Zr₅P₂S₄ [#166], P-site C, 1-in-6 replacement by PET-OMat-S (machine-learned potential) (remark: doubtful: it includes the strain energy of another functional's geometry) => substitutional energy 0.94 eV
PtSi₃As₂ [#1], Si-site Ga (site 1 of 6), 1-in-18 replacement by r2SCAN+SOC (remark: doubtful: it includes the strain energy of another functional's geometry) => substitutional energy 0.37 eV
ScBaO₃ [#221], Sc-site In, 1-in-8 replacement by r²SCAN => substitutional energy 5.20 eV
BaN₆ [#11], Ba-site La, 1-in-4 replacement by HSE (remark: doubtful: it includes the strain energy of another functional's geometry) => substitutional energy 1.61 eV
La₃Se₂S [#164], S-site I, 1-in-4 replacement by WC (remark: doubtful: it includes the strain energy of another functional's geometry) => substitutional energy 2.42 eV
AlCr₂VB₄ [#47], vanadium-site W, 1-in-4 replacement by TM (remark: doubtful: it includes the strain energy of another functional's geometry) => substitutional energy 1.45 eV
TaCs₂BrI₅ [#107], Br-site Se, 1-in-4 replacement by DFT-LDA (remark: doubtful: it includes the strain energy of another functional's geometry) => substitutional energy 0.66 eV
ZrNb5N6 [P-6m2], O substituting for N (site 1 of 3), 1 in 24 by HSE (remark: doubtful: it includes the strain energy of another functional's geometry) => substitutional energy -1.15 eV
ZnSiO₃ ilmenite, Zn-site Cd, 1-in-8 replacement by GGA-PBEsol => substitutional energy 1.16 eV
Na2NbF6 [P42/mnm], V substituting for Nb, 1 in 4 by HSE (remark: doubtful: it includes the strain energy of another functional's geometry) => substitutional energy -3.53 eV
Ta₅As₂P₃ [#187], P-site S (site 2 of 2), 1-in-9 replacement by r²SCAN => substitutional energy -0.08 eV
MgPb2S2Se [P3m1], Sb substituting for Se, 1 in 4 by r²SCAN => substitutional energy 2.69 eV
6H-RuBaO₃ [#194], Ba-site Lu (site 2 of 2), 1-in-6 replacement by r²SCAN => substitutional energy -0.20 eV
CaSi2 [I41/amd], La substituting for Ca, 1 in 10 by r2SCAN+SOC (remark: doubtful: it includes the strain energy of another functional's geometry) => substitutional energy -0.98 eV
PtNb₂Si₂ [#127], Pt-site Co, 1-in-6 replacement by GGA-PBEsol => substitutional energy 0.58 eV
chalcopyrite CdGeP₂, P-site N, 1-in-16 replacement by DFT-LDA (remark: doubtful: it includes the strain energy of another functional's geometry) => substitutional energy 0.41 eV